Relaxed structures from a DFT study of interstitial H at the 1/2⟨110⟩ edge dislocation in Ag (Fm-3m)

They can include metastable forms and reference structures, such as a clean host or a free molecule. Learned potentials proposed many of the starting structures, and made any amorphous part.

The defect in the dipole's cell (Ag744H), relaxed in PBEsol with the first 498 atoms held:
745
Lattice="44.7243 0 0 0.0742 28.0606 2.4825 0 0 9.93" pbc="T T T"
Ag 2.851 1.278 0.74
Ag 17.828 1.309 0.727
Ag 5.831 1.37 0.713
Ag 8.823 1.406 0.7
Ag 11.834 1.407 0.698
Ag 14.84 1.382 0.706
Ag 21.371 8.113 0.733
Ag 41.619 1.02 0.801
Ag 44.594 1.149 0.772
Ag 20.813 1.187 0.76
Ag 2.205 8.219 0.763
Ag 18.615 8.267 0.823
Ag 4.942 8.344 0.886
Ag 15.89 8.344 0.969
Ag 7.666 8.354 1.034
Ag 10.408 8.318 1.119
Ag 13.159 8.323 1.093
Ag 7.291 3.689 1.427
Ag 10.323 3.689 1.405
Ag 13.361 3.683 1.412
Ag 16.388 3.652 1.448
Ag 22.384 3.413 1.539
Ag 1.283 3.509 1.516
Ag 19.396 3.549 1.497
Ag 4.277 3.631 1.471
Ag 36.99 10.206 1.524
Ag 39.812 10.262 1.542
Ag 37.128 3.201 1.586
Ag 25.353 3.294 1.567
Ag 40.073 3.27 1.574
Ag 43.03 3.377 1.551
Ag 25.702 10.288 1.553
Ag 22.903 10.407 1.585
Ag 42.62 10.367 1.566
Ag 0.684 10.513 1.605
Ag 20.121 10.562 1.635
Ag 3.462 10.659 1.667
Ag 6.243 10.733 1.748
Ag 17.342 10.686 1.708
Ag 42.49 17.479 1.653
Ag 0.55 17.631 1.697
Ag 3.353 17.748 1.724
Ag 20.268 17.665 1.696
Ag 6.171 17.817 1.743
Ag 14.646 17.824 1.748
Ag 17.464 17.769 1.726
Ag 9.02 10.729 1.817
Ag 11.79 10.718 1.832
Ag 14.562 10.723 1.789
Ag 8.997 17.844 1.758
Ag 11.822 17.844 1.761
Ag 8.808 5.973 2.09
Ag 11.844 5.965 2.076
Ag 14.892 5.957 2.115
Ag 17.975 5.896 2.209
Ag 5.738 5.956 2.161
Ag 41.464 5.625 2.344
Ag 23.972 5.651 2.331
Ag 44.409 5.737 2.311
Ag 21.005 5.773 2.288
Ag 2.676 5.865 2.253
Ag 29.819 5.511 2.363
Ag 32.726 5.492 2.366
Ag 35.631 5.503 2.367
Ag 38.542 5.545 2.361
Ag 26.904 5.562 2.354
Ag 41.173 12.672 2.41
Ag 43.964 12.809 2.443
Ag 7.437 27.154 2.445
Ag 10.408 27.176 2.444
Ag 13.383 27.163 2.445
Ag 21.567 12.853 2.458
Ag 2.026 12.96 2.481
Ag 18.78 12.996 2.5
Ag 4.818 13.067 2.527
Ag 43.249 26.849 2.509
Ag 1.503 26.981 2.479
Ag 19.326 27.015 2.471
Ag 4.472 27.089 2.455
Ag 16.354 27.112 2.452
Ag 7.614 13.105 2.576
Ag 10.404 13.104 2.605
Ag 13.193 13.098 2.594
Ag 15.985 13.076 2.55
Ag 43.745 19.926 2.555
Ag 1.839 20.052 2.575
Ag 4.688 20.14 2.578
Ag 18.983 20.08 2.573
Ag 7.549 20.188 2.581
Ag 10.413 20.203 2.584
Ag 13.275 20.193 2.583
Ag 16.134 20.155 2.579
Ag 1.36 1.215 3.238
Ag 4.34 1.331 3.207
Ag 19.32 1.252 3.226
Ag 7.325 1.394 3.187
Ag 10.328 1.41 3.181
Ag 13.339 1.399 3.183
Ag 16.335 1.353 3.197
Ag 31.307 7.837 3.17
Ag 34.17 7.833 3.171
Ag 25.595 7.933 3.179
Ag 28.447 7.867 3.174
Ag 37.033 7.854 3.174
Ag 39.893 7.911 3.177
Ag 22.768 8.042 3.195
Ag 42.737 8.008 3.181
Ag 0.821 8.142 3.21
Ag 40.134 0.966 3.295
Ag 22.304 1.118 3.26
Ag 43.105 1.082 3.269
Ag 19.987 8.192 3.252
Ag 3.578 8.291 3.299
Ag 42.539 15.107 3.282
Ag 0.601 15.26 3.319
Ag 20.211 15.298 3.324
Ag 17.251 8.322 3.375
Ag 6.304 8.363 3.445
Ag 3.395 15.386 3.351
Ag 17.415 15.407 3.36
Ag 6.198 15.457 3.383
Ag 9.004 15.478 3.409
Ag 11.808 15.476 3.415
Ag 14.612 15.46 3.395
Ag 0.195 22.325 3.434
Ag 3.134 22.431 3.405
Ag 6.052 22.502 3.391
Ag 8.961 22.537 3.387
Ag 11.866 22.54 3.388
Ag 14.774 22.515 3.392
Ag 17.692 22.455 3.404
Ag 14.527 8.338 3.522
Ag 9.034 8.334 3.572
Ag 11.785 8.315 3.603
Ag 5.781 3.67 3.93
Ag 8.806 3.692 3.894
Ag 11.843 3.686 3.887
Ag 14.876 3.675 3.91
Ag 23.871 3.349 4.037
Ag 41.549 3.32 4.047
Ag 44.516 3.442 4.017
Ag 20.892 3.481 4.002
Ag 2.778 3.575 3.977
Ag 17.894 3.609 3.955
Ag 27.108 10.249 4.022
Ag 35.578 10.193 3.999
Ag 38.402 10.228 4.015
Ag 24.3 10.341 4.05
Ag 41.218 10.309 4.035
Ag 38.599 3.23 4.064
Ag 44.016 10.436 4.065
Ag 21.511 10.482 4.09
Ag 2.073 10.59 4.115
Ag 18.733 10.634 4.151
Ag 4.852 10.708 4.189
Ag 15.952 10.715 4.233
Ag 43.88 17.557 4.16
Ag 1.949 17.695 4.195
Ag 18.868 17.723 4.195
Ag 4.76 17.789 4.216
Ag 7.584 17.835 4.234
Ag 10.41 17.846 4.244
Ag 13.234 17.837 4.239
Ag 16.056 17.802 4.22
Ag 43.327 24.556 4.23
Ag 1.575 24.684 4.197
Ag 19.252 24.716 4.192
Ag 4.529 24.784 4.176
Ag 7.472 24.844 4.168
Ag 16.298 24.805 4.175
Ag 10.412 24.866 4.168
Ag 13.353 24.854 4.169
Ag 7.633 10.738 4.27
Ag 10.406 10.721 4.314
Ag 13.175 10.72 4.3
Ag 16.433 5.937 4.64
Ag 7.278 5.972 4.6
Ag 10.327 5.968 4.559
Ag 13.363 5.963 4.571
Ag 19.499 5.839 4.736
Ag 4.199 5.92 4.693
Ag 28.363 5.532 4.842
Ag 31.273 5.498 4.847
Ag 34.178 5.494 4.849
Ag 37.086 5.52 4.848
Ag 25.441 5.602 4.827
Ag 40.001 5.581 4.837
Ag 22.495 5.708 4.795
Ag 42.932 5.678 4.812
Ag 1.173 5.801 4.769
Ag 39.773 12.623 4.877
Ag 42.57 12.736 4.909
Ag 22.96 12.776 4.922
Ag 0.633 12.886 4.944
Ag 2.988 27.04 4.948
Ag 5.954 27.127 4.931
Ag 14.869 27.143 4.93
Ag 17.839 27.069 4.942
Ag 8.922 27.17 4.926
Ag 11.896 27.174 4.927
Ag 20.174 12.93 4.96
Ag 3.421 13.022 4.986
Ag 17.383 13.045 5.007
Ag 6.216 13.094 5.035
Ag 41.759 26.784 5.008
Ag 44.739 26.916 4.976
Ag 20.815 26.952 4.968
Ag 9.01 13.107 5.078
Ag 11.798 13.101 5.087
Ag 14.588 13.092 5.058
Ag 0.425 19.994 5.052
Ag 3.261 20.101 5.06
Ag 17.561 20.123 5.059
Ag 6.118 20.168 5.062
Ag 8.981 20.199 5.065
Ag 11.844 20.201 5.067
Ag 14.705 20.178 5.064
Ag 44.594 1.149 5.736
Ag 20.813 1.187 5.725
Ag 2.851 1.278 5.705
Ag 17.828 1.309 5.692
Ag 5.831 1.37 5.678
Ag 8.823 1.406 5.665
Ag 11.834 1.407 5.663
Ag 14.84 1.382 5.671
Ag 29.877 7.848 5.654
Ag 32.739 7.832 5.652
Ag 35.602 7.84 5.655
Ag 27.019 7.895 5.659
Ag 38.464 7.878 5.658
Ag 24.177 7.982 5.667
Ag 41.318 7.954 5.66
Ag 21.371 8.113 5.698
Ag 44.147 8.07 5.673
Ag 2.206 8.219 5.728
Ag 41.145 15.039 5.744
Ag 41.619 1.02 5.766
Ag 18.615 8.267 5.788
Ag 43.932 15.184 5.784
Ag 1.997 15.329 5.818
Ag 4.796 15.429 5.849
Ag 18.814 15.36 5.824
Ag 4.942 8.344 5.851
Ag 15.89 8.344 5.934
Ag 16.013 15.44 5.86
Ag 7.601 15.472 5.88
Ag 10.407 15.479 5.898
Ag 13.21 15.471 5.89
Ag 43.437 22.262 5.939
Ag 1.668 22.382 5.9
Ag 19.157 22.411 5.897
Ag 4.594 22.471 5.879
Ag 7.507 22.523 5.871
Ag 10.414 22.542 5.87
Ag 13.32 22.531 5.872
Ag 16.231 22.489 5.879
Ag 7.666 8.354 5.999
Ag 10.408 8.318 6.084
Ag 13.159 8.323 6.058
Ag 4.277 3.631 6.436
Ag 7.291 3.689 6.392
Ag 10.324 3.689 6.37
Ag 13.361 3.683 6.378
Ag 16.388 3.652 6.413
Ag 25.353 3.294 6.532
Ag 40.073 3.27 6.54
Ag 22.384 3.413 6.504
Ag 43.03 3.377 6.516
Ag 1.283 3.509 6.481
Ag 19.396 3.549 6.462
Ag 36.99 10.206 6.489
Ag 25.702 10.289 6.518
Ag 39.812 10.262 6.507
Ag 42.62 10.367 6.531
Ag 37.128 3.201 6.55
Ag 22.903 10.407 6.55
Ag 0.684 10.512 6.57
Ag 20.121 10.562 6.6
Ag 3.462 10.659 6.632
Ag 42.49 17.479 6.618
Ag 8.942 24.859 6.65
Ag 6.243 10.733 6.713
Ag 17.343 10.687 6.673
Ag 0.55 17.631 6.662
Ag 3.353 17.748 6.689
Ag 20.268 17.665 6.661
Ag 6.171 17.817 6.708
Ag 8.997 17.844 6.723
Ag 11.822 17.844 6.725
Ag 14.646 17.824 6.713
Ag 17.464 17.769 6.691
Ag 0.092 24.622 6.695
Ag 3.054 24.738 6.667
Ag 6.001 24.819 6.653
Ag 14.825 24.834 6.654
Ag 17.773 24.765 6.664
Ag 11.883 24.864 6.651
Ag 9.02 10.73 6.781
Ag 11.79 10.718 6.797
Ag 14.563 10.723 6.754
Ag 11.843 5.965 7.041
Ag 5.738 5.956 7.126
Ag 8.807 5.973 7.055
Ag 14.893 5.957 7.08
Ag 2.676 5.865 7.218
Ag 17.974 5.896 7.174
Ag 29.819 5.511 7.328
Ag 32.726 5.492 7.331
Ag 35.631 5.503 7.332
Ag 38.542 5.546 7.326
Ag 26.904 5.562 7.319
Ag 41.464 5.625 7.309
Ag 23.972 5.651 7.296
Ag 44.409 5.737 7.276
Ag 21.005 5.773 7.252
Ag 41.173 12.673 7.375
Ag 43.964 12.809 7.408
Ag 21.567 12.853 7.423
Ag 2.026 12.96 7.446
Ag 1.503 26.981 7.444
Ag 19.326 27.015 7.436
Ag 4.472 27.089 7.42
Ag 16.354 27.112 7.416
Ag 7.437 27.154 7.41
Ag 10.408 27.176 7.409
Ag 13.383 27.163 7.411
Ag 18.78 12.996 7.465
Ag 4.818 13.067 7.492
Ag 7.614 13.105 7.541
Ag 15.985 13.076 7.515
Ag 43.745 19.926 7.52
Ag 1.839 20.052 7.54
Ag 4.688 20.14 7.543
Ag 18.983 20.08 7.538
Ag 7.549 20.188 7.546
Ag 10.413 20.203 7.549
Ag 13.275 20.193 7.548
Ag 16.134 20.155 7.544
Ag 43.249 26.849 7.474
Ag 10.404 13.104 7.57
Ag 13.192 13.098 7.559
Ag 10.327 1.41 8.146
Ag 13.339 1.398 8.148
Ag 31.307 7.837 8.135
Ag 34.17 7.833 8.136
Ag 25.595 7.933 8.144
Ag 28.447 7.867 8.139
Ag 37.033 7.854 8.139
Ag 39.893 7.911 8.141
Ag 42.737 8.008 8.146
Ag 22.304 1.118 8.225
Ag 43.105 1.082 8.234
Ag 1.36 1.215 8.203
Ag 4.34 1.331 8.172
Ag 19.32 1.252 8.191
Ag 7.325 1.394 8.152
Ag 16.335 1.353 8.162
Ag 22.768 8.043 8.16
Ag 0.821 8.142 8.175
Ag 19.987 8.192 8.217
Ag 42.539 15.107 8.247
Ag 40.134 0.966 8.26
Ag 3.578 8.291 8.264
Ag 17.251 8.322 8.34
Ag 0.601 15.26 8.284
Ag 20.211 15.298 8.289
Ag 3.395 15.386 8.316
Ag 17.414 15.407 8.325
Ag 6.198 15.457 8.348
Ag 6.304 8.363 8.41
Ag 9.004 15.478 8.374
Ag 11.808 15.476 8.38
Ag 14.612 15.46 8.36
Ag 0.196 22.325 8.399
Ag 3.134 22.43 8.37
Ag 6.052 22.502 8.356
Ag 8.961 22.537 8.352
Ag 11.866 22.54 8.353
Ag 14.774 22.515 8.357
Ag 17.692 22.455 8.369
Ag 9.034 8.333 8.537
Ag 14.527 8.338 8.487
Ag 11.785 8.315 8.568
Ag 2.778 3.575 8.942
Ag 17.894 3.609 8.92
Ag 5.782 3.67 8.895
Ag 8.805 3.692 8.86
Ag 11.843 3.686 8.852
Ag 14.877 3.675 8.874
Ag 38.599 3.23 9.029
Ag 23.871 3.349 9.002
Ag 41.55 3.319 9.012
Ag 44.516 3.442 8.982
Ag 20.893 3.481 8.967
Ag 27.108 10.249 8.987
Ag 35.578 10.193 8.964
Ag 38.402 10.228 8.98
Ag 24.3 10.341 9.015
Ag 41.218 10.309 9
Ag 44.016 10.436 9.03
Ag 21.51 10.483 9.055
Ag 2.073 10.59 9.08
Ag 18.732 10.634 9.116
Ag 43.88 17.557 9.124
Ag 4.529 24.783 9.141
Ag 7.472 24.844 9.133
Ag 16.298 24.805 9.14
Ag 10.413 24.866 9.133
Ag 13.353 24.854 9.134
Ag 4.852 10.708 9.154
Ag 7.633 10.737 9.235
Ag 15.952 10.715 9.198
Ag 1.949 17.695 9.159
Ag 18.868 17.723 9.159
Ag 4.761 17.789 9.18
Ag 7.584 17.835 9.198
Ag 10.41 17.847 9.208
Ag 13.234 17.837 9.203
Ag 16.056 17.802 9.184
Ag 43.327 24.556 9.195
Ag 1.575 24.684 9.162
Ag 19.252 24.716 9.157
Ag 10.405 10.721 9.279
Ag 13.175 10.721 9.265
Ag 10.328 5.968 9.524
Ag 13.363 5.963 9.535
Ag 16.434 5.937 9.606
Ag 7.278 5.973 9.566
Ag 1.173 5.801 9.734
Ag 19.5 5.839 9.701
Ag 4.199 5.92 9.658
Ag 28.363 5.532 9.807
Ag 31.273 5.498 9.812
Ag 34.178 5.494 9.814
Ag 37.086 5.52 9.813
Ag 25.441 5.602 9.792
Ag 40.001 5.581 9.802
Ag 22.495 5.708 9.76
Ag 42.932 5.678 9.777
Ag 39.773 12.623 9.842
Ag 42.57 12.736 9.874
Ag 22.961 12.776 9.887
Ag 0.633 12.886 9.909
Ag 20.174 12.93 9.925
Ag 44.739 26.916 9.94
Ag 2.988 27.04 9.912
Ag 20.815 26.952 9.932
Ag 5.954 27.127 9.895
Ag 14.869 27.143 9.894
Ag 17.839 27.069 9.906
Ag 8.921 27.17 9.89
Ag 11.896 27.174 9.892
Ag 3.421 13.022 9.951
Ag 17.383 13.045 9.972
Ag 6.216 13.094 10
Ag 9.01 13.106 10.043
Ag 14.588 13.092 10.023
Ag 0.425 19.994 10.016
Ag 3.261 20.101 10.024
Ag 17.561 20.123 10.023
Ag 6.118 20.168 10.026
Ag 8.981 20.199 10.029
Ag 11.844 20.201 10.031
Ag 14.705 20.178 10.028
Ag 41.759 26.784 9.972
Ag 11.798 13.101 10.052
Ag 29.877 7.848 10.619
Ag 32.739 7.832 10.617
Ag 35.602 7.84 10.62
Ag 27.019 7.895 10.624
Ag 38.464 7.878 10.623
Ag 24.177 7.982 10.632
Ag 41.318 7.954 10.625
Ag 44.147 8.07 10.638
Ag 41.145 15.039 10.708
Ag 43.932 15.184 10.748
Ag 1.997 15.329 10.782
Ag 4.796 15.429 10.813
Ag 16.014 15.439 10.824
Ag 18.814 15.36 10.788
Ag 7.601 15.472 10.844
Ag 4.595 22.471 10.843
Ag 7.507 22.523 10.835
Ag 10.414 22.542 10.834
Ag 13.32 22.531 10.836
Ag 16.231 22.489 10.843
Ag 10.406 15.479 10.862
Ag 13.21 15.471 10.854
Ag 43.437 22.262 10.903
Ag 1.668 22.382 10.864
Ag 19.158 22.411 10.861
Ag 3.054 24.739 11.631
Ag 6.002 24.819 11.617
Ag 14.825 24.834 11.618
Ag 17.773 24.765 11.628
Ag 8.943 24.859 11.614
Ag 11.883 24.864 11.615
Ag 0.092 24.622 11.659
Ag 26.768 0.946 0.815
Ag 29.739 0.882 0.823
Ag 32.712 0.859 0.824
Ag 35.687 0.873 0.827
Ag 38.653 0.924 0.821
Ag 23.794 1.053 0.793
Ag 28.517 10.219 1.529
Ag 31.34 10.191 1.513
Ag 34.165 10.186 1.512
Ag 28.305 3.216 1.58
Ag 31.248 3.175 1.585
Ag 34.188 3.171 1.586
Ag 39.713 17.345 1.584
Ag 25.829 17.372 1.585
Ag 23.052 17.515 1.65
Ag 32.788 19.704 2.142
Ag 30.009 19.675 2.198
Ag 35.524 19.691 2.208
Ag 32.762 12.551 2.339
Ag 35.566 12.557 2.35
Ag 27.293 19.698 2.345
Ag 38.248 19.674 2.348
Ag 27.154 12.609 2.386
Ag 29.958 12.563 2.354
Ag 38.372 12.588 2.379
Ag 24.356 12.706 2.422
Ag 24.566 19.806 2.48
Ag 40.977 19.774 2.482
Ag 21.799 19.961 2.55
Ag 40.271 26.727 2.541
Ag 25.288 26.757 2.535
Ag 22.305 26.885 2.501
Ag 31.277 26.63 2.566
Ag 34.292 26.629 2.57
Ag 28.274 26.671 2.558
Ag 37.29 26.651 2.564
H 31.321 21.039 2.891
Ag 28.582 14.944 3.193
Ag 31.374 14.924 3.156
Ag 34.162 14.924 3.154
Ag 36.955 14.93 3.188
Ag 25.787 15.011 3.243
Ag 39.75 14.984 3.238
Ag 28.253 0.909 3.303
Ag 31.226 0.865 3.308
Ag 34.201 0.862 3.308
Ag 37.17 0.892 3.308
Ag 25.282 0.994 3.288
Ag 22.998 15.145 3.286
Ag 20.63 22.358 3.43
Ag 23.61 22.231 3.48
Ag 41.942 22.197 3.485
Ag 26.658 22.117 3.571
Ag 38.898 22.091 3.569
Ag 29.686 22.085 3.656
Ag 32.833 22.084 3.697
Ag 35.825 22.059 3.656
Ag 32.772 17.306 3.924
Ag 29.928 10.201 4.003
Ag 32.752 10.187 3.993
Ag 27.219 17.327 4.027
Ag 29.999 17.301 3.955
Ag 35.545 17.294 3.952
Ag 38.323 17.308 4.025
Ag 29.777 3.191 4.066
Ag 32.718 3.169 4.068
Ag 35.658 3.182 4.069
Ag 26.83 3.25 4.058
Ag 24.441 17.437 4.103
Ag 41.102 17.404 4.104
Ag 21.662 17.593 4.158
Ag 22.224 24.591 4.223
Ag 28.226 24.376 4.315
Ag 31.261 24.351 4.341
Ag 34.311 24.351 4.347
Ag 37.335 24.352 4.317
Ag 40.339 24.427 4.273
Ag 25.215 24.457 4.266
Ag 31.398 19.696 4.669
Ag 34.162 19.696 4.655
Ag 31.36 12.556 4.827
Ag 34.163 12.553 4.824
Ag 36.969 12.567 4.846
Ag 28.648 19.677 4.76
Ag 36.893 19.67 4.757
Ag 28.556 12.582 4.852
Ag 25.754 12.651 4.886
Ag 25.929 19.737 4.902
Ag 39.614 19.71 4.904
Ag 42.357 19.85 5.01
Ag 23.186 19.885 5.006
Ag 20.394 20.025 5.047
Ag 29.775 26.646 5.046
Ag 26.781 26.704 5.031
Ag 38.781 26.681 5.036
Ag 23.797 26.818 5.001
Ag 32.784 26.627 5.051
Ag 35.795 26.634 5.052
Ag 32.767 14.929 5.633
Ag 29.979 14.935 5.654
Ag 35.556 14.925 5.65
Ag 38.352 14.949 5.696
Ag 27.185 14.971 5.701
Ag 24.392 15.072 5.748
Ag 26.769 0.944 5.779
Ag 29.739 0.88 5.787
Ag 32.713 0.858 5.789
Ag 35.685 0.87 5.791
Ag 38.653 0.924 5.786
Ag 23.794 1.053 5.758
Ag 21.605 15.223 5.788
Ag 22.11 22.297 5.933
Ag 40.431 22.137 6.004
Ag 25.117 22.168 6
Ag 28.204 22.083 6.105
Ag 37.363 22.066 6.098
Ag 31.263 22.074 6.169
Ag 34.301 22.061 6.163
Ag 31.387 17.315 6.416
Ag 34.158 17.305 6.415
Ag 28.305 3.215 6.545
Ag 31.248 3.175 6.549
Ag 28.517 10.221 6.494
Ag 31.34 10.192 6.479
Ag 34.165 10.188 6.477
Ag 28.611 17.308 6.473
Ag 36.932 17.294 6.467
Ag 39.713 17.345 6.549
Ag 25.831 17.372 6.55
Ag 34.188 3.17 6.55
Ag 23.053 17.515 6.616
Ag 23.718 24.522 6.727
Ag 41.836 24.488 6.733
Ag 20.735 24.656 6.688
Ag 32.785 24.346 6.825
Ag 35.824 24.343 6.817
Ag 26.717 24.404 6.771
Ag 29.744 24.355 6.81
Ag 38.839 24.38 6.779
Ag 32.777 19.721 7.112
Ag 30.021 19.705 7.166
Ag 35.525 19.686 7.177
Ag 29.958 12.568 7.32
Ag 32.761 12.556 7.304
Ag 35.566 12.557 7.315
Ag 38.372 12.588 7.344
Ag 27.294 19.695 7.313
Ag 38.25 19.674 7.313
Ag 27.154 12.61 7.351
Ag 24.356 12.706 7.387
Ag 24.566 19.807 7.444
Ag 40.978 19.774 7.448
Ag 21.799 19.961 7.516
Ag 31.279 26.627 7.533
Ag 34.29 26.625 7.532
Ag 28.276 26.666 7.52
Ag 37.29 26.651 7.529
Ag 40.271 26.727 7.506
Ag 25.289 26.756 7.5
Ag 22.305 26.885 7.466
Ag 31.374 14.934 8.122
Ag 34.162 14.925 8.12
Ag 28.582 14.945 8.159
Ag 36.954 14.931 8.153
Ag 25.787 15.012 8.207
Ag 39.75 14.985 8.203
Ag 28.254 0.909 8.268
Ag 31.226 0.865 8.271
Ag 34.2 0.862 8.273
Ag 37.169 0.892 8.273
Ag 25.283 0.993 8.253
Ag 22.998 15.145 8.252
Ag 23.604 22.231 8.444
Ag 41.944 22.197 8.449
Ag 20.629 22.358 8.395
Ag 26.644 22.118 8.522
Ag 38.903 22.092 8.534
Ag 29.731 22.073 8.624
Ag 35.834 22.06 8.611
Ag 32.787 22.068 8.652
Ag 29.999 17.307 8.919
Ag 32.773 17.311 8.889
Ag 35.544 17.298 8.918
Ag 29.777 3.191 9.03
Ag 32.718 3.169 9.032
Ag 35.658 3.182 9.034
Ag 26.83 3.25 9.023
Ag 29.928 10.203 8.967
Ag 32.752 10.188 8.958
Ag 27.22 17.329 8.993
Ag 38.322 17.309 8.991
Ag 24.442 17.438 9.068
Ag 41.102 17.404 9.069
Ag 21.662 17.594 9.123
Ag 40.339 24.427 9.238
Ag 25.215 24.457 9.232
Ag 22.224 24.591 9.188
Ag 31.263 24.348 9.306
Ag 34.306 24.344 9.304
Ag 28.225 24.371 9.272
Ag 37.333 24.352 9.284
Ag 31.398 19.706 9.595
Ag 34.15 19.71 9.61
Ag 28.659 19.689 9.712
Ag 36.888 19.672 9.721
Ag 28.556 12.581 9.817
Ag 31.36 12.557 9.791
Ag 34.164 12.552 9.789
Ag 36.969 12.568 9.811
Ag 25.754 12.651 9.852
Ag 25.934 19.74 9.866
Ag 39.611 19.71 9.869
Ag 23.19 19.885 9.971
Ag 42.356 19.85 9.975
Ag 20.396 20.025 10.012
Ag 29.774 26.644 10.009
Ag 32.785 26.626 10.015
Ag 35.791 26.633 10.015
Ag 26.783 26.704 9.995
Ag 38.781 26.681 10.002
Ag 23.797 26.817 9.966
Ag 29.978 14.932 10.619
Ag 32.769 14.926 10.598
Ag 35.557 14.927 10.616
Ag 38.352 14.949 10.661
Ag 27.184 14.973 10.666
Ag 24.391 15.072 10.713
Ag 21.605 15.223 10.753
Ag 22.111 22.297 10.899
Ag 28.168 22.089 11.048
Ag 40.432 22.137 10.97
Ag 25.118 22.169 10.965
Ag 31.254 22.087 11.088
Ag 34.325 22.069 11.11
Ag 37.363 22.067 11.063
Ag 28.611 17.311 11.436
Ag 31.387 17.301 11.378
Ag 34.157 17.308 11.379
Ag 36.932 17.295 11.433
Ag 26.716 24.408 11.739
Ag 38.84 24.38 11.744
Ag 23.717 24.522 11.691
Ag 41.837 24.489 11.698
Ag 20.735 24.657 11.653
Ag 35.824 24.347 11.783
Ag 29.733 24.361 11.773
Ag 32.791 24.351 11.791
